{"compound": "Ta7NbN8", "space_group": "C2", "system": "C substituting for N (site 4 of 4), 1 in 24", "method": "r2SCAN", "unit cell dimension a [Å]": 6.475, "b-axis lattice constant [Å]": 5.097, "cell length c [Å]": 10.54, "⟨d⟩ from the doped site to its 6 NNs [Å]": 2.224, "relative change in mean atomic volume [%]": 0.284}
{"compound": "HgTe", "space_group": "F-43m", "system": "P substituting for Hg, 1 in 16", "method": "r2SCAN", "unit cell dimension a [Å]": 6.579, "⟨d⟩ from the doped site to its 4 NNs [Å]": 2.750, "relative change in mean atomic volume [%]": 0.181}
{"compound": "BaCu2O2", "space_group": "I41/amd", "system": "Na substituting for Ba, 1 in 6", "method": "r2SCAN", "unit cell dimension a [Å]": 5.749, "cell length c [Å]": 9.755, "⟨d⟩ from the doped site to its 6 NNs [Å]": 2.740, "relative change in mean atomic volume [%]": -2.111}
{"compound": "Al₄Ga₂N₅As", "space_group": "Cm", "system": "oxygen replacing nitrogen (O_N) (site 2 of 5), substitution level 1/10", "method": "r2SCAN", "unit cell dimension a [Å]": 18.91, "b-axis lattice constant [Å]": 3.215, "cell length c [Å]": 5.080, "⟨d⟩ from the doped site to its 4 NNs [Å]": 2.107, "relative change in mean atomic volume [%]": 4.430}
{"compound": "La3Rh18Ga2Si10", "space_group": "C2", "system": "middle pair", "method": "r2SCAN", "unit cell dimension a [Å]": 10.42, "b-axis lattice constant [Å]": 12.13, "cell length c [Å]": 8.044, "d_min(Ga–Ga) [Å]": 3.808}
{"compound": "CuKS", "space_group": "Pnma", "system": "nickel replacing copper (Ni_Cu), substitution level 1/8", "method": "HSE06", "unit cell dimension a [Å]": 10.75, "b-axis lattice constant [Å]": 5.378, "cell length c [Å]": 6.288, "⟨d⟩ from the doped site to its 2 NNs [Å]": 2.154, "relative change in mean atomic volume [%]": 0.003}
{"compound": "Ca2AgCu3Sn4", "space_group": "C222", "system": "Zr substituting for Ca, 1 in 6", "method": "r2SCAN", "unit cell dimension a [Å]": 6.179, "b-axis lattice constant [Å]": 6.222, "cell length c [Å]": 11.17, "⟨d⟩ from the doped site to its 16 NNs [Å]": 3.438, "relative change in mean atomic volume [%]": -1.293}
{"compound": "Ni₃CuSr₂Sb₄", "space_group": "C222", "method": "PBEsol", "unit cell dimension a [Å]": 6.321, "b-axis lattice constant [Å]": 6.334, "cell length c [Å]": 10.20}
{"compound": "NdNaO₂", "space_group": "I4₁/amd", "method": "PBEsol", "unit cell dimension a [Å]": 4.693, "cell length c [Å]": 10.68, "density [g/cm³]": 5.627, "mean nearest-neighbour (NN) spacing [Å]": 2.350, "minimum interatomic distance [Å]": 2.344, "measured": "a = 4.741, c = 10.862 Å (tetragonal α-LiFeO2 structure)"}
{"compound": "InZnTi₄O₂", "space_group": "P6̄m2", "system": "lead replacing titanium (Pb_Ti) (site 1 of 2), substitution level 1/16", "method": "r2SCAN", "unit cell dimension a [Å]": 3.052, "cell length c [Å]": 13.97, "⟨d⟩ from the doped site to its 3 NNs [Å]": 2.797, "relative change in mean atomic volume [%]": 3.812}
{"compound": "Mg3ZnGa4", "space_group": "P-1", "method": "r2SCAN", "unit cell dimension a [Å]": 3.097, "b-axis lattice constant [Å]": 5.520, "cell length c [Å]": 9.247}
{"compound": "Zn₈V", "space_group": "I4/mmm", "method": "r2SCAN", "unit cell dimension a [Å]": 8.114, "cell length c [Å]": 3.850, "density [g/cm³]": 7.520, "mean nearest-neighbour (NN) spacing [Å]": 2.677, "Zn–neighbour distance averaged over the 12 closest atoms [Å]": 2.708}
{"compound": "Pd₂NbZr₃", "space_group": "P4/mmm", "method": "r2SCAN", "unit cell dimension a [Å]": 3.398, "cell length c [Å]": 9.924, "density [g/cm³]": 8.395, "mean nearest-neighbour (NN) spacing [Å]": 2.893, "minimum interatomic distance [Å]": 2.858}
{"compound": "BaIr2In9", "space_group": "P6/mmm", "system": "Fe substituting for Ir, 1 in 4", "method": "r2SCAN", "unit cell dimension a [Å]": 8.896, "cell length c [Å]": 4.295, "⟨d⟩ from the doped site to its 9 NNs [Å]": 2.734, "relative change in mean atomic volume [%]": -1.260}
{"compound": "GeSSe", "space_group": "Pmm2", "method": "HSE06+D3", "unit cell dimension a [Å]": 3.514, "b-axis lattice constant [Å]": 3.626, "cell length c [Å]": 6.022, "density [g/cm³]": 3.975, "mean nearest-neighbour (NN) spacing [Å]": 2.283, "mean layer spacing [Å]": 6.022, "measured": "GeSSe (α): density = 4 g/cm³"}
{"compound": "Nb₅Si₂P", "space_group": "Fmmm", "system": "arsenic replacing phosphorus (As_P), substitution level 1/4", "method": "r2SCAN", "unit cell dimension a [Å]": 9.268, "b-axis lattice constant [Å]": 9.270, "cell length c [Å]": 11.86, "⟨d⟩ from the doped site to its 10 NNs [Å]": 2.801, "relative change in mean atomic volume [%]": 0.633}